{"formula": "barium copper oxide (BaCu3O4)", "sg": "Cmmm, No. 65", "case": "under biaxial strain of +2% in the (010) plane", "xc": "HSE06", "remark": "doubtful", "largest local magnetic moment (spin contribution) [μ_B]": 0.647}
{"formula": "cobalt metastannate", "sg": "R-3, No. 148", "xc": "r2SCAN", "largest local magnetic moment (spin contribution) [μ_B]": 2.637}
{"formula": "silver iron vanadium sulfide (Ag2FeVS4)", "sg": "Amm2, No. 38", "case": "lattice fixed to that of Ag2FeSnS4", "xc": "r2SCAN", "largest local magnetic moment (spin contribution) [μ_B]": 3.662}
{"formula": "Zr2TiFe3", "sg": "R-3m", "xc": "PBEsol+SOC", "remark": "doubtful: the result may owe much to the strain of another method's geometry", "largest local magnetic moment (spin contribution) [μ_B]": 1.598}
{"formula": "cobalt lead iodide (CoPb2I6)", "sg": "C2/m, No. 12", "xc": "LDA", "largest local magnetic moment (spin contribution) [μ_B]": 2.281}
{"formula": "barium osmium bismuth oxide (Ba2OsBiO6)", "sg": "R-3, No. 148", "case": "P = 6 GPa", "xc": "WC", "remark": "not the ground state", "largest local magnetic moment (spin contribution) [μ_B]": 1.579}
{"formula": "MnS2", "sg": "R-3m", "xc": "rMS-RPBEl", "largest local magnetic moment (spin contribution) [μ_B]": 3.029, "experimental value": "MnS2 (Pa-3): ordered moment = 5 μB (for Mn, 4.2 K)"}
{"formula": "GdHBr2", "sg": "P6_3/mmc, No. 194", "case": "lattice fixed to that of ErHBr2", "xc": "LDA+U", "largest local magnetic moment (spin contribution) [μ_B]": 6.883}
{"formula": "CoSiSO2", "sg": "Pmc2_1, No. 26", "case": "P = 4 GPa", "xc": "HSE06", "largest local magnetic moment (spin contribution) [μ_B]": 0.995}
{"formula": "OsHBr6", "sg": "C2/m, No. 12", "case": "P = 8 GPa", "xc": "HSE06+D3(BJ)", "largest local magnetic moment (spin contribution) [μ_B]": 0.002}
{"formula": "chromium aluminum scandium nitride (CrAl2ScN)", "sg": "P4/mmm, No. 123", "xc": "PBEsol", "remark": "doubtful", "largest local magnetic moment (spin contribution) [μ_B]": 0.677}
{"formula": "defect chalcopyrite manganese thiogallate", "case": "under biaxial strain of +1.5% in the (001) plane", "xc": "r2SCAN", "largest local magnetic moment (spin contribution) [μ_B]": 4.377, "strain energy [meV/atom]": 1.509, "mean biaxial stress (tension positive) [GPa]": 0.726}
{"formula": "CdMn4Se4Te", "sg": "Cm", "xc": "HISS", "remark": "not the ground state", "largest local magnetic moment (spin contribution) [μ_B]": 4.605}
{"formula": "vanadium lead bromide (VPb2Br6)", "sg": "C2/m, No. 12", "xc": "PBEsol+SOC", "largest local magnetic moment (spin contribution) [μ_B]": 2.582, "max. abs. orbital moment on a single atom [μ_B]": 0.043}
{"formula": "PtNO2F6", "sg": "Cmmm", "xc": "HISS", "largest local magnetic moment (spin contribution) [μ_B]": 0.556}
{"formula": "Mg5NiO6", "sg": "C2/m", "xc": "AK13", "largest local magnetic moment (spin contribution) [μ_B]": 1.635}
{"formula": "BaMn2PAs", "sg": "I4mm, No. 107", "xc": "M06-SX", "largest local magnetic moment (spin contribution) [μ_B]": 3.859}
{"formula": "ordered PbMnS1.5Te0.5", "sg": "Pm, No. 6", "xc": "LDA", "largest local magnetic moment (spin contribution) [μ_B]": 3.511}
{"formula": "rubidium ruthenium oxide (Rb4RuO4)", "sg": "C2/m, No. 12", "case": "+2.25% shear, axes [100] and [010]", "xc": "r2SCAN", "largest local magnetic moment (spin contribution) [μ_B]": 1.128, "strain energy [meV/atom]": 0.274, "shearing stress (τ) [GPa]": 0.182}
{"formula": "strontium manganese antimonide (SrMn2Sb2)", "sg": "I4/mmm, No. 139", "case": "P = 0.5 GPa", "xc": "LDA", "largest local magnetic moment (spin contribution) [μ_B]": 3.475}
{"formula": "manganese platinum fluoride (MnPtF6)", "sg": "R-3, No. 148", "case": "uniaxial [11-20] strain of +3%", "xc": "AM05", "largest local magnetic moment (spin contribution) [μ_B]": 4.451}
{"formula": "barium vanadium oxide (Ba2V3O9)", "sg": "P2_1, No. 4", "case": "under biaxial strain of -1% in the (001) plane", "xc": "r²SCAN+rVV10", "largest local magnetic moment (spin contribution) [μ_B]": 0.767, "strain energy [meV/atom]": 1.174, "mean biaxial stress (tension positive) [GPa]": -1.292}
{"formula": "Fr2MoOI5", "sg": "I4mm, No. 107", "case": "uniaxial [110] strain of -1.5%", "xc": "r2SCAN", "remark": "not the ground state", "largest local magnetic moment (spin contribution) [μ_B]": 0.462, "strain energy [meV/atom]": 0.288, "uniaxial stress (tension positive) [GPa]": -0.143}
{"formula": "CdI2-type vanadium diiodide", "case": "uniaxial [1-100] strain of +3%", "xc": "r²SCAN+rVV10", "largest local magnetic moment (spin contribution) [μ_B]": 2.819, "strain energy [meV/atom]": 4.860, "uniaxial stress (tension positive) [GPa]": 1.621}